Simulation summary

Formula	Case	Method	Remark	Result
Si–Cl bond scission by HF2⁻(aq) in the Si(SiH3)3–Cl cluster representing a halogen-etched Si surface	extra explicit waters: 4, etchant: 1 M, mechanism: associative	ωB97M-V/SMD//B3LYP-D4	this method missed its lab check; no saddle was found, so a constrained structure stands in for it	Eel(TS1, Si-F formation) − Eel(separated reactants) -37.5 kJ/mol; electronic energy ΔE of the second TS (rupture of the Si–Cl bond) measured from the separated reactants -73.7 kJ/mol
water attack on cluster-modeled SiGe (GeH2(SiH3)-SiH3) with Ge-Si bond rupture in aqueous solution	direct mechanism in pure water, no adduct, 6 extra explicit H2O	ωB97M-V/SMD//B3LYP-D4	this method missed its lab check; no saddle was found, so a constrained structure stands in for it	electronic energy of the first transition state relative to the separated reactants (Ge-O forms, Ge-Si breaks and 2 H transfers) 144.8 kJ/mol
B–O bond breaking by H2PO4⁻(aq) in the B(OH)F-OSi(OH)3 cluster model of borosilicate glass	extra explicit waters: 3, etchant: 1 M, mechanism: associative	ωB97M-V/SMD//B3LYP-D4	this method missed its lab check; no saddle was found, so a constrained structure stands in for it	Eel(TS1, B-O formation) − Eel(separated reactants) -48.5 kJ/mol
H2O2 attack on the Ge-O bond of Ge(OH)3-OH in water, with the O-O bond of H2O2 kept intact	extra explicit waters: 3, etchant: 1 M, mechanism: associative	ωB97M-V/SMD//B3LYP-D4	this method missed its lab check	electronic energy of TS1 (Ge–O bond formation and H transfer) relative to the separated reactants -10.7 kJ/mol; electronic energy of INT3 (adduct) relative to the separated reactants -27.0 kJ/mol
reaction of the F⁻ anion with SiF3–NHBH2 (model compound for SiBN) that cleaves the Si–N linkage in water	extra explicit waters: 3, etchant: 1 M, mechanism: associative	ωB97M-V/SMD//B3LYP-D4	this method missed its lab check; no saddle was found, so a constrained structure stands in for it	Eel(TS1, Si-F formation) − Eel(separated reactants) -32.9 kJ/mol
the aqueous cleavage of the Ge-Ge bond of GeH2-Ge on an edge of a ten-atom cage cut from germanium and capped with H, as on a (100) face (a cluster model of germanium) by HF2⁻	3 further explicit waters, etchant at 1 mol/L, direct path with no adduct	ωB97M-V/SMD//B3LYP-D4	this method missed its lab check; no saddle was found, so a constrained structure stands in for it	electronic energy of the first transition state relative to the separated reactants (Ge-F forms, Ge-Ge breaks and 2 H transfers) 80.4 kJ/mol
Si–Si bond cleavage in the silicon cluster model SiF3-SiH3 by HF2⁻ in the presence of NH4⁺ in aqueous solution	3 more waters included explicitly, 1 mol dm⁻³ etchant with its components already associated, proceeds associatively	ωB97M-V/SMD//B3LYP-D4	this method missed its lab check	electronic energy of TS1 (Si–F bond formation and H transfer) relative to the separated reactants -32.7 kJ/mol; electronic energy change from the separated reactants to the first intermediate (adduct) -68.7 kJ/mol; electronic energy of transition state 2 with respect to the isolated reactants, Si-F formation and H transfer -51.6 kJ/mol; ΔE_elec of INT2 (adduct) vs. separated reactants -79.2 kJ/mol; electronic energy of the third transition state relative to the separated reactants (Si-Si breaks and H transfer) -17.1 kJ/mol; electronic energy of the product complex relative to the isolated reactants -215.7 kJ/mol
the aqueous cleavage of the Si-C bond of SiF3-CH2Si(OH)3 (a cluster model of SiC or SiCO) by water	3 further explicit waters, in pure water, associative path	ωB97M-V/SMD//B3LYP-D4	this method missed its lab check; no saddle was found, so a constrained structure stands in for it	Eel(TS1, Si-O formation) − Eel(separated reactants) -30.7 kJ/mol
In–O bond cleavage in the indium silicate cluster model [In(OH)3–OSi(OH)3]⁻ by aqueous HF	plus 3 explicit H2O, etchant conc. 1 M, route beginning with attachment of the incoming group to the metal	ωB97M-V/SMD//B3LYP-D4	this method missed its lab check; includes the metal's uptake of water; the metal may hold too few waters; forms with a further bridge, which can be much lower, were left out	Eel(TS1, In-F formation) − Eel(separated reactants) -93.5 kJ/mol